Calculated properties

scalar-relativistic PBE0 run on isolated system of one neutral calcium atom and one neutral arsenic atom, most stable electronic state found, E = 0 for the dissociated atoms (remark: not checked against measurements) finished: potential energy of interaction with the atoms 0.5 Å apart = 1209.7 eV, potential energy of interaction with the atoms 0.6 Å apart = 666.2 eV, potential energy of interaction with the atoms 0.7 Å apart = 403.0 eV, potential energy of interaction with the atoms 0.8 Å apart = 260.1 eV, potential energy of interaction with the atoms 0.9 Å apart = 171.7 eV, potential energy of interaction with the atoms 1 Å apart = 113.4 eV
scalar-relativistic PBE0 run on an isolated pair of neutral C and Nb atoms, lowest electronic state found, relative to the separate atoms (remark: not checked against measurements) finished: potential energy of interaction with the atoms 1.5 Å apart = -4.182 eV
scalar-relativistic Hartree-Fock run on isolated system of one neutral nickel atom and one neutral strontium atom, most stable electronic state found, E = 0 for the dissociated atoms (remark: not checked against measurements) finished: potential energy of interaction with the atoms 2 Å apart = 4.716 eV
scalar-relativistic LDA run on an isolated pair of neutral He and Fe atoms, lowest electronic state found, relative to the separate atoms (remark: not checked against measurements) finished: potential energy of interaction with the atoms 0.05 Å apart = 10373.9 eV, potential energy of interaction with the atoms 0.07 Å apart = 6551.9 eV, potential energy of interaction with the atoms 0.1 Å apart = 3868.6 eV, potential energy of interaction with the atoms 0.125 Å apart = 2723.9 eV, potential energy of interaction with the atoms 0.15 Å apart = 2015.0 eV, potential energy of interaction with the atoms 0.2 Å apart = 1196.7 eV
scalar-relativistic Hartree-Fock run on isolated system of one neutral helium atom and one neutral rubidium atom, most stable electronic state found, E = 0 for the dissociated atoms (remark: not checked against measurements) finished: potential energy of interaction with the atoms 0.07 Å apart = 8900.2 eV, potential energy of interaction with the atoms 0.1 Å apart = 5218.1 eV, potential energy of interaction with the atoms 0.125 Å apart = 3631.3 eV, potential energy of interaction with the atoms 0.15 Å apart = 2636.9 eV, potential energy of interaction with the atoms 0.2 Å apart = 1518.3 eV, potential energy of interaction with the atoms 0.25 Å apart = 962.1 eV
scalar-relativistic CCSD(T) run on isolated system of one neutral vanadium atom and one neutral antimony atom, most stable electronic state found, E = 0 for the dissociated atoms (remark: not checked against measurements; less sure, as one determinant describes the pair poorly) finished: potential energy of interaction with the atoms 2.4 Å apart = -1.477 eV
scalar-relativistic PBE0 run on an isolated pair of neutral N and Pd atoms, lowest electronic state found, relative to the separate atoms (remark: not checked against measurements) finished: potential energy of interaction with the atoms 0.45 Å apart = 888.0 eV, potential energy of interaction with the atoms 0.5 Å apart = 660.1 eV, potential energy of interaction with the atoms 0.6 Å apart = 362.4 eV, potential energy of interaction with the atoms 0.7 Å apart = 197.8 eV, potential energy of interaction with the atoms 0.8 Å apart = 110.1 eV, potential energy of interaction with the atoms 0.9 Å apart = 62.63 eV
scalar-relativistic Hartree-Fock run on an isolated pair of neutral Tc and Au atoms, lowest electronic state found, relative to the separate atoms (remark: not checked against measurements) finished: potential energy of interaction with the atoms 1.5 Å apart = 31.94 eV, potential energy of interaction with the atoms 1.6 Å apart = 21.72 eV, potential energy of interaction with the atoms 1.8 Å apart = 9.270 eV, potential energy of interaction with the atoms 2 Å apart = 3.242 eV, potential energy of interaction with the atoms 2.2 Å apart = 0.489 eV
scalar-relativistic CCSD(T) run on an isolated pair of neutral Cr and Tc atoms, lowest electronic state found, relative to the separate atoms (remark: not checked against measurements) finished: potential energy of interaction with the atoms 0.7 Å apart = 526.4 eV, potential energy of interaction with the atoms 0.8 Å apart = 290.6 eV, potential energy of interaction with the atoms 0.9 Å apart = 164.9 eV, potential energy of interaction with the atoms 1 Å apart = 95.13 eV, potential energy of interaction with the atoms 1.1 Å apart = 54.61 eV, potential energy of interaction with the atoms 1.2 Å apart = 30.34 eV
scalar-relativistic r²SCAN run on an isolated pair of neutral Ru and La atoms, lowest electronic state found, relative to the separate atoms (remark: not checked against measurements; r2SCAN's free La atom has a configuration that isn't the lowest in CCSD(T)) finished: potential energy of interaction with the atoms 1.8 Å apart = -3.276 eV, potential energy of interaction with the atoms 2 Å apart = -5.507 eV
scalar-relativistic MP2 run on isolated system of one neutral selenium atom and one neutral osmium atom, most stable electronic state found, E = 0 for the dissociated atoms (remark: not checked against measurements; lacks spin-orbit coupling, which matters here) finished: potential energy of interaction with the atoms 1.1 Å apart = 126.9 eV, potential energy of interaction with the atoms 1.2 Å apart = 78.03 eV, potential energy of interaction with the atoms 1.3 Å apart = 47.17 eV, potential energy of interaction with the atoms 1.4 Å apart = 27.58 eV, potential energy of interaction with the atoms 1.5 Å apart = 15.10 eV, potential energy of interaction with the atoms 1.6 Å apart = 7.208 eV
scalar-relativistic Hartree-Fock run on isolated system of one neutral bromine atom and one neutral tin atom, most stable electronic state found, E = 0 for the dissociated atoms (remark: not checked against measurements) finished: potential energy of interaction with the atoms 0.3 Å apart = 10428.4 eV, potential energy of interaction with the atoms 0.35 Å apart = 7089.1 eV, potential energy of interaction with the atoms 0.4 Å apart = 5012.5 eV, potential energy of interaction with the atoms 0.45 Å apart = 3527.3 eV, potential energy of interaction with the atoms 0.5 Å apart = 2553.4 eV, potential energy of interaction with the atoms 0.6 Å apart = 1451.1 eV
scalar-relativistic ωB97M-V run on isolated system of one neutral carbon atom and one neutral phosphorus atom, most stable electronic state found, E = 0 for the dissociated atoms (remark: not checked against measurements) finished: potential energy of interaction with the atoms 0.7 Å apart = 96.00 eV, potential energy of interaction with the atoms 0.8 Å apart = 61.36 eV, potential energy of interaction with the atoms 0.9 Å apart = 36.01 eV, potential energy of interaction with the atoms 1 Å apart = 18.72 eV, potential energy of interaction with the atoms 1.1 Å apart = 7.668 eV, potential energy of interaction with the atoms 1.2 Å apart = 1.005 eV
scalar-relativistic Hartree-Fock run on an isolated pair of neutral He and Ru atoms, lowest electronic state found, relative to the separate atoms (remark: not checked against measurements) finished: potential energy of interaction with the atoms 0.07 Å apart = 10366.1 eV, potential energy of interaction with the atoms 0.1 Å apart = 6037.5 eV, potential energy of interaction with the atoms 0.125 Å apart = 4170.3 eV, potential energy of interaction with the atoms 0.15 Å apart = 3020.9 eV, potential energy of interaction with the atoms 0.2 Å apart = 1768.9 eV, potential energy of interaction with the atoms 0.25 Å apart = 1151.0 eV
scalar-relativistic r²SCAN run on isolated neutral Se–Se atom pair, most stable electronic state found, E = 0 for the dissociated atoms (remark: not checked against measurements) finished: potential energy of interaction with the atoms 0.6 Å apart = 1049.5 eV, potential energy of interaction with the atoms 0.7 Å apart = 580.5 eV, potential energy of interaction with the atoms 0.8 Å apart = 337.4 eV, potential energy of interaction with the atoms 0.9 Å apart = 207.4 eV, potential energy of interaction with the atoms 1 Å apart = 132.6 eV, potential energy of interaction with the atoms 1.1 Å apart = 86.03 eV
scalar-relativistic Hartree-Fock run on an isolated pair of neutral Ni and Pd atoms, lowest electronic state found, relative to the separate atoms (remark: not checked against measurements) finished: potential energy of interaction with the atoms 0.3 Å apart = 8180.1 eV, potential energy of interaction with the atoms 0.35 Å apart = 5495.7 eV, potential energy of interaction with the atoms 0.4 Å apart = 3810.6 eV, potential energy of interaction with the atoms 0.45 Å apart = 2734.2 eV, potential energy of interaction with the atoms 0.5 Å apart = 2006.2 eV, potential energy of interaction with the atoms 0.6 Å apart = 1046.6 eV
scalar-relativistic LDA run on isolated system of one neutral potassium atom and one neutral lead atom, most stable electronic state found, E = 0 for the dissociated atoms (remark: not checked against measurements) finished: potential energy of interaction with the atoms 0.3 Å apart = 8935.4 eV, potential energy of interaction with the atoms 0.35 Å apart = 6021.9 eV, potential energy of interaction with the atoms 0.4 Å apart = 4168.8 eV, potential energy of interaction with the atoms 0.45 Å apart = 2960.5 eV, potential energy of interaction with the atoms 0.5 Å apart = 2163.1 eV, potential energy of interaction with the atoms 0.6 Å apart = 1234.6 eV
scalar-relativistic LDA run on an isolated pair of neutral C and Si atoms, lowest electronic state found, relative to the separate atoms (remark: not checked against measurements) finished: potential energy of interaction with the atoms 1.3 Å apart = -0.928 eV, potential energy of interaction with the atoms 1.4 Å apart = -3.178 eV, potential energy of interaction with the atoms 1.5 Å apart = -4.537 eV
scalar-relativistic Hartree-Fock run on isolated system of one neutral nickel atom and one neutral arsenic atom, most stable electronic state found, E = 0 for the dissociated atoms (remark: not checked against measurements) finished: potential energy of interaction with the atoms 1.2 Å apart = 39.86 eV, potential energy of interaction with the atoms 1.3 Å apart = 26.15 eV, potential energy of interaction with the atoms 1.4 Å apart = 17.63 eV, potential energy of interaction with the atoms 1.5 Å apart = 11.68 eV, potential energy of interaction with the atoms 1.6 Å apart = 7.820 eV, potential energy of interaction with the atoms 1.8 Å apart = 3.661 eV
scalar-relativistic LDA run on isolated system of one neutral neon atom and one neutral yttrium atom, most stable electronic state found, E = 0 for the dissociated atoms (remark: not checked against measurements) finished: potential energy of interaction with the atoms 1.1 Å apart = 44.02 eV, potential energy of interaction with the atoms 1.2 Å apart = 29.42 eV, potential energy of interaction with the atoms 1.3 Å apart = 19.46 eV, potential energy of interaction with the atoms 1.4 Å apart = 12.69 eV, potential energy of interaction with the atoms 1.5 Å apart = 8.163 eV, potential energy of interaction with the atoms 1.6 Å apart = 5.191 eV
scalar-relativistic ωB97M-V run on isolated system of one neutral neon atom and one neutral barium atom, most stable electronic state found, E = 0 for the dissociated atoms (remark: not checked against measurements) finished: potential energy of interaction with the atoms 3.25 Å apart = 0.081 eV, potential energy of interaction with the atoms 3.5 Å apart = 0.046 eV
scalar-relativistic MP2 run on an isolated pair of neutral Be atoms, lowest electronic state found, relative to the separate atoms (remark: not checked against measurements) finished: potential energy of interaction with the atoms 0.25 Å apart = 330.4 eV, potential energy of interaction with the atoms 0.3 Å apart = 229.6 eV, potential energy of interaction with the atoms 0.35 Å apart = 163.7 eV, potential energy of interaction with the atoms 0.4 Å apart = 119.4 eV, potential energy of interaction with the atoms 0.45 Å apart = 89.18 eV, potential energy of interaction with the atoms 0.5 Å apart = 68.21 eV
scalar-relativistic r²SCAN run on isolated system of one neutral sulfur atom and one neutral tellurium atom, most stable electronic state found, E = 0 for the dissociated atoms (remark: not checked against measurements) finished: potential energy of interaction with the atoms 1.3 Å apart = 42.81 eV, potential energy of interaction with the atoms 1.4 Å apart = 26.98 eV, potential energy of interaction with the atoms 1.5 Å apart = 15.95 eV, potential energy of interaction with the atoms 1.6 Å apart = 8.426 eV, potential energy of interaction with the atoms 1.8 Å apart = 0.180 eV, potential energy of interaction with the atoms 2 Å apart = -3.008 eV
scalar-relativistic Hartree-Fock run on isolated system of one neutral lithium atom and one neutral aluminum atom, most stable electronic state found, E = 0 for the dissociated atoms (remark: not checked against measurements) finished: potential energy of interaction with the atoms 2 Å apart = 0.680 eV, potential energy of interaction with the atoms 2.2 Å apart = 0.040 eV
scalar-relativistic ωB97M-V run on an isolated pair of neutral As and Cs atoms, lowest electronic state found, relative to the separate atoms (remark: not checked against measurements) finished: potential energy of interaction with the atoms 2.2 Å apart = 1.439 eV, potential energy of interaction with the atoms 2.4 Å apart = 0.312 eV, potential energy of interaction with the atoms 2.6 Å apart = -0.426 eV, potential energy of interaction with the atoms 2.8 Å apart = -0.980 eV
scalar-relativistic PBE0 run on an isolated pair of neutral Co and Se atoms, lowest electronic state found, relative to the separate atoms (remark: not checked against measurements) finished: potential energy of interaction with the atoms 2 Å apart = -2.882 eV
scalar-relativistic LDA run on isolated system of one neutral strontium atom and one neutral barium atom, most stable electronic state found, E = 0 for the dissociated atoms (remark: not checked against measurements) finished: potential energy of interaction with the atoms 2.4 Å apart = 2.512 eV, potential energy of interaction with the atoms 2.6 Å apart = 1.449 eV, potential energy of interaction with the atoms 2.8 Å apart = 0.895 eV, potential energy of interaction with the atoms 3 Å apart = 0.599 eV, potential energy of interaction with the atoms 3.25 Å apart = 0.454 eV, potential energy of interaction with the atoms 3.5 Å apart = 0.217 eV
scalar-relativistic PBE0 run on isolated system of one neutral manganese atom and one neutral xenon atom, most stable electronic state found, E = 0 for the dissociated atoms (remark: not checked against measurements) finished: potential energy of interaction with the atoms 3.5 Å apart = 0.097 eV, potential energy of interaction with the atoms 3.75 Å apart = 0.042 eV
scalar-relativistic Hartree-Fock run on isolated system of one neutral vanadium atom and one neutral zinc atom, most stable electronic state found, E = 0 for the dissociated atoms (remark: not checked against measurements) finished: potential energy of interaction with the atoms 0.6 Å apart = 614.6 eV, potential energy of interaction with the atoms 0.7 Å apart = 353.2 eV, potential energy of interaction with the atoms 0.8 Å apart = 217.4 eV, potential energy of interaction with the atoms 0.9 Å apart = 139.4 eV, potential energy of interaction with the atoms 1 Å apart = 91.29 eV, potential energy of interaction with the atoms 1.1 Å apart = 60.03 eV
scalar-relativistic MP2 run on isolated system of one neutral lithium atom and one neutral gallium atom, most stable electronic state found, E = 0 for the dissociated atoms (remark: not checked against measurements) finished: potential energy of interaction with the atoms 0.7 Å apart = 75.87 eV, potential energy of interaction with the atoms 0.8 Å apart = 46.75 eV, potential energy of interaction with the atoms 0.9 Å apart = 30.01 eV, potential energy of interaction with the atoms 1 Å apart = 20.06 eV, potential energy of interaction with the atoms 1.1 Å apart = 13.84 eV, potential energy of interaction with the atoms 1.2 Å apart = 9.733 eV
scalar-relativistic ωB97M-V run on isolated system of one neutral arsenic atom and one neutral gold atom, most stable electronic state found, E = 0 for the dissociated atoms (remark: not checked against measurements) finished: potential energy of interaction with the atoms 0.35 Å apart = 8957.6 eV, potential energy of interaction with the atoms 0.4 Å apart = 6154.9 eV, potential energy of interaction with the atoms 0.45 Å apart = 4347.5 eV, potential energy of interaction with the atoms 0.5 Å apart = 3105.4 eV, potential energy of interaction with the atoms 0.6 Å apart = 1629.9 eV, potential energy of interaction with the atoms 0.7 Å apart = 919.1 eV
scalar-relativistic Hartree-Fock run on isolated system of one neutral cobalt atom and one neutral zirconium atom, most stable electronic state found, E = 0 for the dissociated atoms (remark: not checked against measurements) finished: potential energy of interaction with the atoms 0.6 Å apart = 975.4 eV, potential energy of interaction with the atoms 0.7 Å apart = 534.5 eV, potential energy of interaction with the atoms 0.8 Å apart = 296.2 eV, potential energy of interaction with the atoms 0.9 Å apart = 171.1 eV, potential energy of interaction with the atoms 1 Å apart = 102.6 eV, potential energy of interaction with the atoms 1.1 Å apart = 63.15 eV